Simulation summary

formula; symmetry; system; measured; theory; remark; result
SnSe₂; Pna2₁, orthorhombic; -; SnSe2 (P-3m1): formation enthalpy -124.7 kJ/mol (298 K); DFT (r2SCAN); -; ΔH_f -0.37 eV per atom
GaAl₃O₆; Pc, monoclinic; -; -; DFT (r2SCAN); -; ΔH_f -2.90 eV per atom
zinc-blende AlAs; F-43m; -; band gap 2.17 eV (298 K); G0W0 with spin-orbit coupling; -; theoretical electronic band gap 2.35 eV
Cm₃TaO₇; C222₁, orthorhombic; -; -; DFT (r2SCAN); -; bulk modulus B_0 140 GPa
SrLaYScO5Cl; Pcca; -; -; r2SCAN+rVV10; -; "area-averaged γ of the equilibrium crystal shape (ECS) 0.62 J m⁻²; largest {hkl} Wulff area fraction 60 %; flatness of the Wulff polyhedron 3.06; crystal elongation from the Wulff construction 1; sphericity Ψ of the equilibrium particle shape 0.74; energy of formation of a 5 nm nanocrystal -3.520 eV per atom"
Pt₂Zn(100) surface; Pmma, orthorhombic; -; -; DFT (PBEsol); -; work function φ 5.04 eV
K₂SnTe₅; I4/mcm, tetragonal; -; -; hybrid DFT (HSE06); -; "theoretical E_g (direct) 1.05 eV; theoretical band gap with SOC 0.96 eV"
La₃GaN; Pm-3m, cubic; -; -; r2SCAN+rVV10; -; net spin moment 0.00 μ_B/atom
Mg₃CdZn₂As₄; P4₂mc, tetragonal; -; -; DFT (r2SCAN); -; bulk modulus B_0 56 GPa
Ni₅O₈; R-3m, rhombohedral; -; -; r2SCAN+U; -; atomic volume 10.2 Å³/atom
Ra₂CeOsO₆; P6₃/mmc, hexagonal; -; -; DFT (r2SCAN); -; atomic volume 16.1 Å³/atom
ReBr₃; R-3m, rhombohedral; -; -; hybrid DFT (HSE06); -; theoretical electronic band gap 1.46 eV
Cs₂SrTaO₄F; Cmcm, orthorhombic; -; -; DFT (r2SCAN); -; "G-modulus 21 GPa; modulus of elasticity 55 GPa"
KZr₂N₃; P-3m1, trigonal; -; -; hybrid DFT (HSE06); -; "theoretical E_g (direct) 3.33 eV; theoretical band gap with SOC 2.66 eV; mass per unit volume 5.16 g/cm3; signed distance to the hull of all other phases (positive above) -96 meV per atom"
I-Cu₂WSe₄; -; -; -; hybrid DFT (HSE06); -; "theoretical E_g (direct) 2.17 eV; theoretical band gap with SOC 1.92 eV"
Mg₃Sc₆Zr₂Te₁₄Se₂; R3m, rhombohedral; -; -; r2SCAN+rVV10; -; ΔH_f -1.29 eV per atom
Hf5N2; C2/c; -; -; DFT (r2SCAN); -; ΔH_f -1.16 eV per atom
Ti₈Ru₁₃Ge₇; Cm, monoclinic; neutral Ti vacancy (V_Ti); -; DFT (r2SCAN); -; change in total cell magnetization due to one vacancy 3 μB
Ca₈Pd₇ThF₄₈; R-3, rhombohedral; -; -; DFT (r2SCAN); -; ΔH_f -2.75 eV per atom
CaCu5-type LaNi₅(20-21) surface; -; -; LaNi5 (phase not stated): work function 3.47 eV (1200 to 1450 K, thermionic, at maximum emission current, thermionic emission); DFT (r2SCAN); -; work function φ 3.71 eV
Cs₂MnAl(CN)₆; Fm-3m, cubic; -; -; r2SCAN+rVV10; -; net spin moment 0.00 μ_B/atom
HfPtGe; P63mc; -; -; DFT (r2SCAN); -; ΔH_f -1.03 eV per atom
ZnInGaO4; R3m; -; -; DFT (r2SCAN); -; "self-trapped hole (STH) binding energy 0.23 eV; single-particle level of the hole polaron measured from the VBM 0.96 eV"
BaTa2O3(PO4)2; R-3m; -; -; DFT (r2SCAN); -; bulk modulus B_0 88 GPa
BaHoCuTe3; Cmcm; -; -; hybrid DFT (HSE06); -; "mass per unit volume 6.64 g/cm3; signed distance to the hull of all other phases (positive above) -39 meV per atom"
CsSc₂OTeSe(001) surface; P4mm, tetragonal; -; -; DFT (r2SCAN); -; surface energy σ 0.27 J m⁻²
NbPd₃Te(001) surface; Pmmn, orthorhombic; -; -; RPBE; -; RPBE-calculated hydrogen adsorption energy ΔE_H* -0.06 eV
Zr₄GeSi; P4/mcc, tetragonal; -; -; DFT (r2SCAN); -; atomic volume 19.7 Å³/atom
Ni₂O₃; C2/m, monoclinic; -; -; r2SCAN+U; -; net spin moment 0.00 μ_B/atom
Fe₃Co₃Si₂; Pn-3m, cubic; -; -; DFT (r2SCAN); -; bulk modulus B_0 242 GPa
TiCd₃; P6₃/mmc, hexagonal; -; -; DFT (r2SCAN); the magnetic order is undecided; net spin moment 0.37 μ_B/atom
β-NaFeO2-type MgSiN₂(100) surface; -; -; -; DFT (r2SCAN); -; surface energy σ 2.10 J m⁻²